When a Cr-on-B substitution in Al$_7$BN$_8$ (Cm) (chemically ordered alloy) is calculated with r2SCAN with HSE06 band edges (remark: a charge may not be stable; this method missed its lab check), the highest stable charge is 3 e.
When a pair made of a P-on-Si substitution and a Ti-on-Si substitution in 4H-SiC (4H polytype, charge +1, on the Si site with 4 C at 1.88 to 1.89 Å, atom: P with 4 C at 1.78 to 1.83 Å, part of the defect) is calculated with DFT-r2SCAN, the Bader charge of P (ground state) is 2.39 e.
When an O atom (bonded to 3 In and 1 Ga; 2.83 Å from the defect) at an O vacancy (charge 0; the missing O was bonded to 2 Ga; nearest metals Ga at 1.7 Å, Ga at 1.7 Å, Zn at 2.7 Å, Ga at 2.9 Å and Zn at 3.1 Å) in amorphous In-Ga-Zn oxide (In:Ga:Zn = 1:4:1) is calculated with DFT-r2SCAN (remark: not checked against measurements; a learned potential made the glass; with the core hole its sign may differ), the initial-state O 1s binding-energy shift (relative to its element's mean in the defect-free film) is -0.03 eV and the initial-state O 1s binding-energy shift (relative to the same atom without the defect) is 0.03 eV.
When an ordered monolayer of the thiol C18H38S (R-SH → RS* + ½ H2, R = octadecyl) on bare β-Mo$_2$N(001) (coverage 3.69 molecules nm⁻², 2 per surface cell) is calculated with rev-vdW-DF2 (remark: not checked against measurements; r2SCAN+rVV10's magnetism here may be an artefact; the uncoated surface has a lower, rebuilt form), the reaction energy per molecule (from the uncoated surface and the gas, negative if favourable) is -3.60 eV and the reaction energy per area (from the uncoated surface and the gas, negative if favourable) is -13.3 eV/nm².
We ran r2SCAN+rVV10 on the etch step (*O)SiF3 + HF(g) + HF(g) → *OH + HF(g) + SiF4(g) (HF breaking the last Si-O back bond, with a second HF as the proton's relay; once the site has reacted with 2 HF) on amorphous SiO$_2$ surface with 1.4 free OH/nm² (surface Si with pre-reaction bonds to F of 1.56, 1.57 and 1.58 Å and to O of 1.59 Å, of which the 1.59 Å one breaks, lateral cell area 1.45 nm²) (remark: one patch of a glass that a learned potential made; one site of one small amorphous model; the surface is metastable, as it has a lower form) and found that its zero-point correction to the activation barrier (from the adsorbed state) is -0.09 eV, its zero-point correction to the transition-state energy (relative to the separated reactants) is 0.07 eV, its zero-point correction to the co-adsorption energy of both molecules before reaction is 0.16 eV and its zero-point correction to the reaction energy (from the separated reactants to the separated products) is 0.06 eV.
When the intermediate of the ScCl$_2$(H$_2$O)-NHSc(OH)$_2$(H$_2$O) + H$_3$PO$_4$ reaction (ScN cluster model, Sc–N cleavage, in water) (3 further explicit waters, etchant at 1 mol/L, a path on which the metal first binds the new group; at this point: with the bond whole and a new group other than water on the metal) is calculated with ωB97M-V/SMD//B3LYP-D4, the Sc-N Wiberg bond order (bond to the leaving group) is 0.42, the intrinsic atomic orbital charge on the central Sc is 1.15 e and the intrinsic atomic orbital charge on the leaving N is -0.99 e.
We ran ωB97M-V/C-PCM//B3LYP-D4 on the aqueous cleavage of the Si-Si bond of Si(SiH3)2(OH)-SiH3 (a cluster model of silicon) by OH⁻ (4 further explicit waters, etchant at 1 mol/L, associative path) (remark: this method missed its lab check) and found that its Gibbs energy of the reactant complex relative to the separated reactants (25 °C) is -17.3 kJ/mol, its Gibbs energy of the first transition state relative to the separated reactants (Si-O forms and H transfer, 25 °C) is 27.4 kJ/mol, its Gibbs energy of the first intermediate relative to the separated reactants (adduct, 25 °C) is 7.6 kJ/mol, its Gibbs energy of the second transition state relative to the separated reactants (Si-Si breaks, 25 °C) is 19.8 kJ/mol, its Gibbs energy of the second intermediate relative to the separated reactants (with the bond broken and a new group on the center, 25 °C) is -4.0 kJ/mol and its Gibbs energy of the third transition state relative to the separated reactants (H transfer, 25 °C) is 0.5 kJ/mol.
When the 12 O atoms (those within 4 Å of the defect) at an O vacancy (charge +2; the missing O was bonded to 4 In; nearest metals In at 2.4 Å, In at 2.4 Å, In at 2.7 Å, In at 2.9 Å and Zn at 3.6 Å) in indium zinc oxide (amorphous, 2 In per 1 Zn) is calculated with DFT-r2SCAN (remark: not checked against measurements; a learned potential made the glass; without the cell's charged background, about 0.2 eV higher per unit of positive charge), the mean initial-state O 1s binding-energy shift (relative to the same atoms without the defect) is 0.25 eV.